DFT results

cubic aluminum phosphide, Fe substitutional on Al, neutral charge state, spin magnetic moment 5 μB
functional: r²SCAN
d(Fe–P) for the 4 closest P atoms: 2.35 Å
radial force constant kr between Fe and each of its 4 nearest P neighbours: 5.6 eV/Å²